Simulation summary

Crystal & Symmetry & System & Method & Energy relative to the P4mm ordering with 50% unlike pairs [meV per atom] \\
\hline
ordered Sn0.625Ge0.375O & P4mm, #99 & P4mm order with 17% unlike pairs & r²SCAN+rVV10 & 2.262 \\